amorphous Al75Si25 oxynitride with 42% N was studied in DFT (r2SCAN) (remark: a learned potential made the glass), where its DC dielectric constant equals 8.36. Within r2SCAN+rVV10, melt-quenched amorphous ZrZnHfTaOx (Zr:Zn:Hf:Ta = 46:30:14:10) (remark: a learned potential made the glass) is found to have a mass density ρm of 6.498 g/cm³, an E of 123 GPa, an average number of nearest neighbors per cation of 5.82, a mean bond length of 2.079 Å and an energy of formation ΔEf of -3.13 eV atom⁻¹. melt-quenched amorphous Si0.693C0.307:H (25 at.% H, 2.187 g/cm3) was studied in r2SCAN with HSE06's shift (remark: a learned potential made the glass; this method failed a lab check: refractive index), where its index of refraction at 633 nm equals 3.072. amorphous C43Si38B13O6 at 2.226 g/cm³ was studied in DFT (r2SCAN) (remark: a learned potential made the glass), where its DC dielectric constant equals 9.21. Within r2SCAN+rVV10, melt-quenched amorphous Si0.442C0.558:H (14 at.% H, 2.249 g/cm3) (remark: a learned potential made the glass) is found to have an E of 173 GPa, a mean bond length of 1.890 Å, an energy of formation ΔEf of 0.218 eV atom⁻¹ and a hydrostatic pressure P of -6.0 GPa. melt-quenched amorphous (Hf0.89Zr0.11)O2 was studied in r2SCAN+rVV10 (remark: a learned potential made the glass), where its mass density ρm equals 9.023 g/cm³, its E equals 149 GPa, its average number of nearest neighbors per cation equals 6.46, its mean bond length equals 2.111 Å and its energy of formation ΔEf equals -3.71 eV atom⁻¹. melt-quenched amorphous NbZrYScOx (Nb:Zr:Y:Sc = 34:30:20:16) was studied in r2SCAN with HSE06's shift (remark: a learned potential made the glass), where its calculated optical gap E_opt from Tauc extrapolation equals 4.40 eV and its index of refraction at 633 nm equals 2.163. melt-quenched amorphous ZrLaOx (Zr:La = 68:32) was studied in r2SCAN+rVV10 (remark: a learned potential made the glass), where its mass density ρm equals 5.753 g/cm³, its E equals 113 GPa, its average number of nearest neighbors per cation equals 6.65, its mean bond length equals 2.258 Å and its energy of formation ΔEf equals -3.71 eV atom⁻¹. Within r2SCAN+rVV10, melt-quenched amorphous Al-Mg-Sr-O-N (cation ratio Al:Mg:Sr = 61:23:16, N/(N+O) = 0.47) (remark: a learned potential made the glass) is found to have a mass density ρm of 3.325 g/cm³, an E of 134 GPa, an average number of nearest neighbors per cation of 4.52, a mean bond length of 2.093 Å and an energy of formation ΔEf of -2.21 eV atom⁻¹. amorphous Hf66Ta29Al5 oxide was studied in r2SCAN+rVV10 (remark: a learned potential made the glass), where its mass density ρm equals 8.791 g/cm³, its E equals 132 GPa, its average number of nearest neighbors per cation equals 6.27, its mean bond length equals 2.065 Å and its energy of formation ΔEf equals -3.49 eV atom⁻¹. Within r2SCAN+rVV10, melt-quenched amorphous indium tin germanium oxide (Sn/(In+Sn+Ge) = 0.17, Ge/(In+Sn+Ge) = 0.05) (remark: a learned potential made the glass) is found to have a mass density ρm of 6.787 g/cm³, an E of 116 GPa, an average number of nearest neighbors per cation of 5.72, a mean bond length of 2.136 Å and an energy of formation ΔEf of -1.79 eV atom⁻¹. melt-quenched amorphous SiAlPOx (Si:Al:P = 39:36:25) was studied in DFT (r2SCAN) (remark: a learned potential made the glass), where its DC dielectric constant equals 4.55. melt-quenched amorphous Al-Hf-La-Y-O-N (cation ratio Al:Hf:La:Y = 44:24:21:11, N/(N+O) = 0.3) was studied in r2SCAN with HSE06's shift (remark: a learned potential made the glass), where its calculated optical gap E_opt from Tauc extrapolation equals 4.04 eV and its index of refraction at 633 nm equals 2.080. melt-quenched amorphous HfLaAlBaOx (Hf:La:Al:Ba = 37:31:25:7) was studied in r2SCAN with HSE06's shift (remark: a learned potential made the glass), where its calculated optical gap E_opt from Tauc extrapolation equals 5.51 eV and its index of refraction at 633 nm equals 1.972. melt-quenched amorphous Ge–Si–Se (39 at.% Ge, 30 at.% Si and 31 at.% Se) was studied in r2SCAN with HSE06's shift (remark: a learned potential made the glass; this method failed a lab check: Tauc gap, between like materials), where its calculated optical gap E_opt from Tauc extrapolation equals 0.810 eV. melt-quenched amorphous As–Te–Se (37 at.% As, 17 at.% Te and 46 at.% Se) was studied in DFT (r2SCAN) (remark: a learned potential made the glass), where its DC dielectric constant equals 12.9.